{"formula": "ScZr2", "sg": "Cmcm", "xc": "r²SCAN", "interband part of Im ε(ω) at a photon energy of 3 eV": 14, "interband part of Im ε(ω) at a photon energy of 5 eV": 7.4}
{"formula": "BaAl2Sn2", "sg": "P4/nmm", "xc": "r²SCAN", "interband part of Im ε(ω) at a photon energy of 0.5 eV": 32, "interband part of Im ε(ω) at a photon energy of 0.75 eV": 21, "interband part of Im ε(ω) at a photon energy of 1 eV": 17, "interband part of Im ε(ω) at a photon energy of 1.25 eV": 15, "interband part of Im ε(ω) at a photon energy of 1.5 eV": 18, "interband part of Im ε(ω) at a photon energy of 2 eV": 23}
{"formula": "ScTiZn6", "sg": "P-6m2", "xc": "r²SCAN", "interband part of Im ε(ω) at a photon energy of 3 eV": 14, "interband part of Im ε(ω) at a photon energy of 5 eV": 15}
{"formula": "Ba2Zn2Sn", "sg": "Cmmm", "xc": "r²SCAN", "interband part of Im ε(ω) at a photon energy of 0.5 eV": 41, "interband part of Im ε(ω) at a photon energy of 0.75 eV": 35, "interband part of Im ε(ω) at a photon energy of 1 eV": 24, "interband part of Im ε(ω) at a photon energy of 1.25 eV": 25, "interband part of Im ε(ω) at a photon energy of 1.5 eV": 16, "interband part of Im ε(ω) at a photon energy of 2 eV": 9.7}
{"formula": "WMoBeB", "sg": "Amm2", "xc": "r²SCAN", "interband part of Im ε(ω) at a photon energy of 0.5 eV": 48, "interband part of Im ε(ω) at a photon energy of 0.75 eV": 40, "interband part of Im ε(ω) at a photon energy of 1 eV": 28, "interband part of Im ε(ω) at a photon energy of 1.25 eV": 23, "interband part of Im ε(ω) at a photon energy of 1.5 eV": 22, "interband part of Im ε(ω) at a photon energy of 2 eV": 17}
{"formula": "La2CoZnN", "sg": "P4/mmm", "xc": "r²SCAN", "interband part of Im ε(ω) at a photon energy of 0.5 eV": 44, "interband part of Im ε(ω) at a photon energy of 0.75 eV": 38, "interband part of Im ε(ω) at a photon energy of 1 eV": 29, "interband part of Im ε(ω) at a photon energy of 1.25 eV": 23, "interband part of Im ε(ω) at a photon energy of 1.5 eV": 23, "interband part of Im ε(ω) at a photon energy of 2 eV": 17}
{"formula": "PuNi2Si2", "sg": "I4/mmm", "xc": "r²SCAN", "interband part of Im ε(ω) at a photon energy of 3 eV": 11, "interband part of Im ε(ω) at a photon energy of 5 eV": 8.7}
{"formula": "Cu2SeF", "sg": "C2/m", "xc": "r²SCAN", "interband part of Im ε(ω) at a photon energy of 3 eV": 1.7, "interband part of Im ε(ω) at a photon energy of 5 eV": 4.4}